Formula & Space group & Functional & Nearest-neighbour Ba–Rh distance [Å] & Nearest-neighbour Ba–Ir distance [Å] \\
\hline
Ba8Rh2Ir & C2/m & r2SCAN+rVV10 & 2.74 & 2.93 \\